compound & space group & theory & result \\
\hline
As$_{2}$Na$_{2}$OTi$_{2}$ & I4/mmm & DFT (r2SCAN) & splitting between the top valence band and the next same-spin band 0.00 eV \\
Pd$_{4}$ScZn$_{5}$ & P4/mmm & DFT (r2SCAN) & 3d-projected electron count per Sc site in the occupied bands 2.2; centre of gravity of the occupied Sc 3d states with respect to the Fermi energy -1.57 eV; 4d-projected electron count per Pd site in the occupied bands 9.6; centre of gravity of the occupied Pd 4d states with respect to the Fermi energy -3.25 eV; 3d-projected electron count per Zn site in the occupied bands 10; centre of gravity of the occupied Zn 3d states with respect to the Fermi energy -7.43 eV \\
Fr$_{2}$P$_{2}$Si & Ibam & r2SCAN+rVV10 & energy above the hull (EAH) 0.0 meV atom⁻¹; crystal density 5.25 g/cm^3; spin-orbit-corrected formation energy per atom -0.588 eV/atom \\
Ge$_{3}$Se$_{2}$Te & P3m1 & r2SCAN+rVV10 & 4s-projected electron count per Ge site in the occupied bands 1.9; occupied Ge 4s band center relative to the valence band maximum -7.36 eV; 4p-projected electron count per Ge site in the occupied bands 2.1; 5s-projected electron count per Te site in the occupied bands 1.7; occupied Te 5s band center relative to the valence band maximum -11.64 eV; 5p-projected electron count per Te site in the occupied bands 4.1 \\